With r2SCAN, we obtain for Ta-site Nb (NbTa) in TiTaCo2Al4 (Pmm2) (substituted fraction x = 1/4) a density of states within about 0.4 eV of the Fermi level of 0.464 states/eV per atom.
Calculations on Ti-site Pb (PbTi) in ordered Zr0.5Ti0.5TaSi4 (Pmm2) (substituted fraction x = 1/4) with r2SCAN yield a density of states within about 0.4 eV of the Fermi level of 0.351 states/eV per atom.
With LAK, we obtain for ordered B3Al0.5In0.5Sb3As (Fmm2) a density of states within about 0.4 eV of the Fermi level of 0.065 states/eV per atom.
With r2SCAN, we obtain for Hf2PdAu3 (P4mm) a density of states within about 0.4 eV of the Fermi level of 0.277 states/eV per atom.
Calculations on the neutral Zr vacancy (VZr) in Zr2Nb5C3 (R-3m) (simulation box of 40 atoms) with SG4 yield a density of states within about 0.4 eV of the Fermi level of 0.761 states/eV per atom.
With PBEsol, we obtain for the neutral Ni vacancy (VNi) (next to 4 Ag, 4 Co and 4 Ni) in Co4Ni3Ag (P-4m2) (simulation box of 32 atoms) a density of states within about 0.4 eV of the Fermi level of 1.150 states/eV per atom, a spin polarisation near the Fermi level of -63.22 %, a net spin moment of the cell of 32.87 μB and a largest spin moment on one atom of 1.753 μB.
With r2SCAN+D4, we obtain for a neutral Cu vacancy (12-fold site) in Cu2Si (P-62m) (27-atom cell) a density of states within about 0.4 eV of the Fermi level of 0.245 states/eV per atom.
With r2SCAN, we obtain for a neutral Ru-on-Co antisite in CrRu2Co (P4/mmm) (32-atom cell) (remark: doubtful) a density of states within about 0.4 eV of the Fermi level of 0.964 states/eV per atom, a spin polarisation near the Fermi level of -18.93 %, a net spin moment of the cell of 2.61 μB and a largest spin moment on one atom of 2.659 μB.
Calculations on a neutral Ga vacancy (site 1 of 3) in Ca2Au3Ga4Al (P-4m2) (30-atom cell) with r2SCAN yield a density of states within about 0.4 eV of the Fermi level of 0.397 states/eV per atom.
With PBEsol, we obtain for Sc6Te2Se (C2/m) a density of states within about 0.4 eV of the Fermi level of 0.866 states/eV per atom.
With PBEsol, we obtain for Sc2Pd5PtSi (Cm) a density of states within about 0.4 eV of the Fermi level of 0.355 states/eV per atom.
Calculations on Hf-site Pd (PdHf) in Hf2S (P63/mmc) (substituted fraction x = 1/16) with HSE06 yield a density of states within about 0.4 eV of the Fermi level of 0.318 states/eV per atom.